KMg2BiSe [P21/m] by Kwant, on bands from HSE06 with spin-orbit coupling -> peak forward tunneling current density 1.7 log₁₀ of A/cm², zero-bias tunnelling resistance-area product R0A -3.4 log₁₀ of Ω cm², tunneling current density at 0.3 V reverse bias 3.9 log₁₀ of A/cm²